Crystal & Space group & System & Theory & Remark & Mean electron mass [m_e] \\
\hline
Cd$_{4}$SSe$_{3}$ & Cm & uniaxial strain ∥ [010]: +1% & DFT (PBEsol) & - & 0.07 \\
RbKMnF$_{4}$ & I4mm & (100) biaxial strain, ε = +3% & DFT-LDA & - & 0.49 \\
GeSi$_{15}$ & Amm2 & (010) biaxial strain, ε = +1% & GFN1-xTB (tight binding) & - & 0.36 \\
Zn$_{3}$InAlO$_{6}$ & R3m & - & DFT (PBEsol) & doubtful: the gap is so narrow that the bands may be inverted & 0.14 \\
B$_{6}$N$_{5}$P & R3 & - & GFN1-xTB (tight binding) & doubtful & 3.25 \\
ZrSiC2 & P63mc & -3% biaxial strain in the (0001) plane & GLLB-SC & - & 0.49 \\
BaPbHf$_{2}$O$_{6}$ & P4/mmm & (001) biaxial strain, ε = -2.4% & vdW-DF & - & 0.64 \\
Sr2HfZrO6 & P21/c & +2.4% biaxial strain in the (001) plane & r2SCAN meta-GGA & - & 0.63 \\
AlSiGeNbO$_{8}$ & I-4m2 & - & revTPSS & - & 1.68 \\
Al3P2As & I-4m2 & - & WC & doubtful & 0.32 \\
InGa$_{2}$AlO$_{6}$ & R3 & - & PBE+D3(BJ) & - & 0.24 \\
GeC$_{2}$O$_{6}$ & C222 & - & r2SCAN meta-GGA & - & 0.67 \\
AlIn$_{2}$Ga$_{3}$N$_{6}$ & Cm & uniaxial strain ∥ [100]: +1.5% & DFT-LDA & - & 0.14 \\
Mo2SeS3 & - & sheet, +1.6% uniaxial strain along a shortest lattice vector & GFN1-xTB (tight binding) & - & 0.54 \\
huanzalaite (magnesium tungsten oxide) & - & +1.6% biaxial (100) strain at constant perpendicular cell length & DFT (PBEsol) & - & 2.39 \\
Sn$_{7}$ZnSe$_{8}$ & Cm & - & rev-vdW-DF2 & - & 0.78 \\